rhombohedral Hf2ZnN (hafnium zinc nitride) (R-3m), -1.2% biaxial strain parallel to (0001) by HSE06 => atomic volume 15 Å3/atom